[r2SCAN+rVV10] MnBa2S3 [Pnma]: net moment = 0.00 μB per atom
[r²SCAN] Al2Au2Eu [P4/nmm]: net moment = 0.00 μB per atom
[r2SCAN+U] manganese metagermanate ilmenite: net moment = 0.00 μB per atom
[r2SCAN+U] Mn3Cr2Si3O12 [Ia-3d]: net moment = 1.05 μB per atom
[r2SCAN+U] FeAs2O6 [C2/m]: net moment = 0.00 μB per atom
[r2SCAN+U] WCrF6 [R-3]: net moment = 0.00 μB per atom
[r2SCAN+U] SrMoO3 (strontium molybdenum trioxide) [C2/m]: net moment = 0.00 μB per atom
[r2SCAN+U] MoWF6 [R-3]: net moment = 0.00 μB per atom
[r2SCAN+U] Sr2CoWO6 (strontium cobalt tungstate) [C2/m]: net moment = 0.00 μB per atom
[r²SCAN] chalcocyanite (cupric sulfate): net moment = 0.00 μB per atom
[r2SCAN+U] grattarolaite (Fe3O3(PO4)) [R3m]: net moment = 0.00 μB per atom
[r2SCAN+U] FeCuAg2O4 [P2/m]: net moment = 0.00 μB per atom
[r²SCAN] Ti2RhSr3O9 [P-3m1]: net moment = 0.07 μB per atom
[r2SCAN+U+rVV10] Ta2MnF12 [P-1]: net moment = 0.33 μB per atom
[r²SCAN] MoGaSbO6 [P42nm]: net moment = 0.00 μB per atom
[r²SCAN] IrSrBa3O6 [R-3c]: net moment = 0.09 μB per atom
[r2SCAN+U] CoMgF4 [I41md]: net moment = 0.00 μB per atom
[r2SCAN+U] VCrY2O8 [F222]: net moment = 0.08 μB per atom
[r2SCAN+U] V2SiO4 [Fd-3m]: net moment = 0.00 μB per atom
[r2SCAN+U] CoP2O6 (cobalt(II) metaphosphate) [C2/c]: net moment = 0.17 μB per atom
[r2SCAN+U] NiBiSbO6 [P42nm]: net moment = 0.00 μB per atom
[r2SCAN+U] CuMn2(PO4)2 [P-1]: net moment = 0.69 μB per atom
[r²SCAN] CrMnCuS4 [Imma]: net moment = 0.86 μB per atom
[r2SCAN+U+rVV10] NH4Co(HCO2)Cl2 [C2/c]: net moment = 0.00 μB per atom